Calculated properties

Task: estimate the r²SCAN result for In4AgMg5 (#123).
Answer: silver 4d occupation number per atom 9.9, normalized first moment of the occupied Ag 4d projected density of states about E_F -5.53 eV, indium 5s occupation number per atom 1.4, normalized first moment of the occupied In 5s projected density of states about E_F -5.42 eV, indium 5p occupation number per atom 2.8 and normalized first moment of the occupied In 5p projected density of states about E_F -3.01 eV